First-principles data

Formula; Symmetry; Case; Functional; Remark; Result
hexagonal gallium zirconium nitride (GaZr3N2); P63/mmc, #194; (10-10) slab; DFT-r2SCAN; -; work function Φ 3.2 eV
tetragonal calcium aluminum sulfide (CaAl2S4); I422, #97; -; DFT-r2SCAN; -; net magnetic moment μ 0.0 Bohr magnetons per atom
hexagonal cesium lutetium telluride (CsLuTe2); P63/mmc, #194; (0001) slab; r2SCAN+rVV10; about 3.3 eV more on a face of like energy; "ionization energy (IE) calculated with a semilocal XC functional 1.45 eV; semi-local DFT electron affinity (EA) -0.13 eV"
tetragonal samarium rhodium germanide (SmRh2Ge2); P4/nmm, #129; (112) slab; DFT-r2SCAN; -; specific surface energy 1.3 J m⁻²
triclinic N9Sb(212) surface; P-1, #2; -; r2SCAN+rVV10; -; specific surface energy 0.2 J m⁻²
tetragonal nickel copper nitride (NiCu2N); P4/mmm, #123; -; DFT-r2SCAN; -; net magnetic moment μ 0.2 Bohr magnetons per atom
Zn15SnS16; P3m1; -; r2SCANh; -; "bandgap calculated with spin–orbit coupling (SOC) 1.80 eV; density 4.13 g/cm3; energy relative to competing phases 58 meV atom⁻¹"
CeFe2P2; I4/mmm; -; DFT-PBEsol; -; net magnetic moment μ 0.0 Bohr magnetons per atom
tetragonal CoGa2 intermetallic; P4/mmm, #123; isolated Zr impurity; DFT-r2SCAN; -; "Zr solution enthalpy 0.33 eV; dissolution energy of zirconium at saturation 1.91 eV; relaxation volume of the Zr solute 10.2 Å^3"
rhombohedral barium indium telluride (Ba2In2Te3); R-3m, #166; -; DFT-HSE06; -; calculated VBM–CBM gap 1.2 eV
tetragonal potassium lead molybdenum oxide (KPb7Mo8O32); P-4, #81; -; DFT-r2SCAN; -; net magnetic moment μ 0.0 Bohr magnetons per atom
trigonal GeMnO7S; P-3, #147; -; r2SCAN+rVV10; -; "density 4.30 g/cm3; energy relative to competing phases 81 meV atom⁻¹; cohesive energy Ec 4.69 eV per atom"